With the Wannier-Mott model (on r2SCAN's masses and permittivity), we obtain for 2H-MoSeS [#186] an exciton radius in the hydrogenic Wannier-Mott model of 11.1 angstrom and an exciton binding energy in the hydrogenic Wannier model of 0.062 eV.

Calculations on LiCa2C3H [P4/mbm] with the Wannier-Mott model (on r2SCAN's masses and permittivity) yield an exciton radius in the hydrogenic Wannier-Mott model of 13.0 angstrom and an exciton binding energy in the hydrogenic Wannier model of 0.089 eV.

With the Wannier-Mott model (on r2SCAN's masses and permittivity), we obtain for Cu2MgGeSe4 [#7] an exciton radius in the hydrogenic Wannier-Mott model of 57.1 angstrom and an exciton binding energy in the hydrogenic Wannier model of 0.014 eV.

With the Wannier-Mott model (on r2SCAN's masses and permittivity), we obtain for Hg3AsBr3 [#164] an exciton radius in the hydrogenic Wannier-Mott model of 24.6 angstrom and an exciton binding energy in the hydrogenic Wannier model of 0.044 eV.

Calculations on CdMo3S4 [P1] with the Wannier-Mott model (on r2SCAN's masses and permittivity) yield an exciton radius in the hydrogenic Wannier-Mott model of 10.7 angstrom and an exciton binding energy in the hydrogenic Wannier model of 0.052 eV.

With the Wannier-Mott model (on r2SCAN's masses and permittivity), we obtain for SnSb2Te4 [#166] an exciton radius in the hydrogenic Wannier-Mott model of 178.5 angstrom and an exciton binding energy in the hydrogenic Wannier model of 0.001 eV.

With the Wannier-Mott model (on r2SCAN's masses and permittivity), we obtain for the mercury oxide Hg2O [#152] an exciton radius in the hydrogenic Wannier-Mott model of 62.2 angstrom and an exciton binding energy in the hydrogenic Wannier model of 0.011 eV.

With the Wannier-Mott model (on r2SCAN's masses and permittivity), we obtain for epsilon-GaSe an exciton radius in the hydrogenic Wannier-Mott model of 22.1 angstrom and an exciton binding energy in the hydrogenic Wannier model of 0.057 eV.

With the Wannier-Mott model (on r2SCAN's masses and permittivity), we obtain for 1T-SnSeS an exciton radius in the hydrogenic Wannier-Mott model of 10.8 angstrom and an exciton binding energy in the hydrogenic Wannier model of 0.086 eV.

Calculations on LiCu3Te2 [R-3m] with the Wannier-Mott model (on r2SCAN's masses and permittivity) yield an exciton radius in the hydrogenic Wannier-Mott model of 61.4 angstrom and an exciton binding energy in the hydrogenic Wannier model of 0.010 eV.

With the Wannier-Mott model (on r2SCAN's masses and permittivity), we obtain for NaAsTe2 [C2/c] an exciton radius in the hydrogenic Wannier-Mott model of 21.5 angstrom and an exciton binding energy in the hydrogenic Wannier model of 0.036 eV.

With the Wannier-Mott model (on r2SCAN's masses and permittivity), we obtain for the lithium nitride Li3N [#191] an exciton radius in the hydrogenic Wannier-Mott model of 11.1 angstrom and an exciton binding energy in the hydrogenic Wannier model of 0.126 eV.

Calculations on Ca2C [Pnma] with the Wannier-Mott model (on r2SCAN's masses and permittivity) yield an exciton radius in the hydrogenic Wannier-Mott model of 12.2 angstrom and an exciton binding energy in the hydrogenic Wannier model of 0.060 eV.

With the Wannier-Mott model (on r2SCAN's masses and permittivity), we obtain for CuHgSCl [#51] an exciton radius in the hydrogenic Wannier-Mott model of 10.9 angstrom and an exciton binding energy in the hydrogenic Wannier model of 0.110 eV.

With the Wannier-Mott model (on r2SCAN's masses and permittivity), we obtain for CsNa2Sb [Fm-3m] an exciton radius in the hydrogenic Wannier-Mott model of 41.5 angstrom and an exciton binding energy in the hydrogenic Wannier model of 0.023 eV.

With the Wannier-Mott model (on r2SCAN's masses and permittivity), we obtain for Cu5WPS8 [P-4m2] an exciton radius in the hydrogenic Wannier-Mott model of 5.8 angstrom and an exciton binding energy in the hydrogenic Wannier model of 0.168 eV.